Calculated properties

crystal & space group & system & theory & remark & result \\
\hline
Ru$_{2}$Si & Pnma & exactly stoichiometric & r2SCAN + transition-state theory with r2SCAN vibrations & this method missed its lab check on diffusion in compounds; a lower path may exist & E$_{a}$(Ru, ∥ c, 300 °C) for net transport, non-tracer 3.22 eV; log₁₀ of the c-axis Ru diffusivity for net mass transport (not the tracer diffusivity) in cm²/s at 100 °C -44.4; log₁₀ of the c-axis Ru diffusivity for net mass transport (not the tracer diffusivity) in cm²/s at 300 °C -29.2; log₁₀ of the c-axis Ru diffusivity for net mass transport (not the tracer diffusivity) in cm²/s at 400 °C -25.0; Arrhenius pre-exponential term for net Ru transport diffusivity along [001], not tracer diffusivity 0.1 cm²/s; activation volume for net-transport (non-tracer) diffusion of Ru along the c axis 0.98 atomic volumes \\
RuAl & Pm-3m & stoichiometric crystal & PBEsol + transition-state theory with r2SCAN vibrations & the same calculation in r2SCAN missed its lab check on diffusion in compounds; uses lower magnetic states in which it wasn't relaxed; a lower path may exist & -d ln D/d(1/k$_{BT}$) at 300 °C, D being the net-transport (not tracer) diffusivity of Ru 3.81 eV; log10 of the mass-transport (non-tracer) diffusion coefficient of Ru in cm²/s at 100 °C -52.9; log10 of the mass-transport (non-tracer) diffusion coefficient of Ru in cm²/s at 300 °C -34.9; log10 of the mass-transport (non-tracer) diffusion coefficient of Ru in cm²/s at 400 °C -30.0 \\